Calculated properties

CHF3 adsorbed on amorphous HfO2 with 6.7 F per nm², coverage 0.84 per nm², intact by r2SCAN+rVV10 (remark: one small patch, and a learned potential made the glass; the surface is metastable, as it has a lower form) → shortest F(adsorbate)-Hf(surface) bond length 2.52 Å, largest change in d(C–F) from the free to the adsorbed molecule 0.043 Å, largest change in d(C–H) from the free to the adsorbed molecule -0.003 Å